First-principles data

polar o-phase (Pca21) HfO2 (001) film with 12 layers of metal ions and vacuum on both sides, polar along c, added OH⁻/H⁺ ion pairs at 1 per 26 Å² cell, anion on the positive face and cation on the negative
functional: PBEsol on r2SCAN+rVV10 geometries
remark: not checked against measurements; rough, as the bare film leaves this phase
energy change from the bare film (per pair of charges put on the faces, taking up H2O, negative if favorable): -1.289 eV

a free-standing (011) film of 8 cation layers cut from polar orthorhombic (Pca21) Hf0.5Zr0.5O2, polar axis c, Hf and Zr in alternate planes, with 3 × (O replaced by NH) on each face per 37 Å² cell
functional: HSE06 on r2SCAN+rVV10 geometries
remark: not checked against measurements; includes the effect of the field from its faces' net charge; it may have no barrier to the lower form; rough, as the bare film leaves this phase; only metastable
energy change from the bare film (per O replaced by NH, taking up NH3 and giving off H2O, negative if favorable): 1.260 eV

a free-standing (011) film of 8 cation layers cut from polar orthorhombic (Pca21) ZrO2, polar axis c, with 2 × (F⁻ added on the positive face and O replaced by F on the negative face) per 38 Å² cell
functional: r2SCAN on r2SCAN+rVV10 geometries
remark: not checked against measurements; includes the effect of the field from its faces' net charge; it may have no barrier to the lower form; rough, as the bare film leaves this phase; only metastable
energy change from the bare film (per pair of charges put on the faces, taking up HF and giving off H2O, negative if favorable): -1.704 eV